compound & symmetry & method & mean atomic volume [Å³/atom] \\
\hline
Er$_{3}$Cu$_{3}$AlSi$_{2}$ & Cmc2$_{1}$ & r2SCAN & 18.2 \\
Ag$_{3}$CrGe$_{12}$Te$_{16}$ & R3m & r2SCAN & 26.9 \\
ScBC & P63/mmc & r2SCAN & 8.9 \\
CoPt2 & I41/amd & r2SCAN & 14.2 \\